Simulation summary

With r²SCAN+rVV10, we obtain for the reaction O-H* + O-ZrCl3* → (O)2ZrCl2* + HCl (later ligand exchange; following O-H* + ZrCl4 → O-ZrCl3* + HCl; the grafted Zr is bonded to one O and one OH of the surface) on amorphous SiO₂ with 4.1 OH groups per square nanometer (lateral cell area of 1.45 nm²) (remark: one patch of a glass that a learned potential made; the saddle may be that of another motion) a d(H–Cl) at the TS (bond formed) of 1.35 Å, a TS bond length of the O–H bond that is cleaved of 1.64 Å, a TS bond length of the Zr–Cl bond that is cleaved of 2.90 Å and a lower bound on the magnitude of the imaginary frequency at the transition state of 39 1/cm.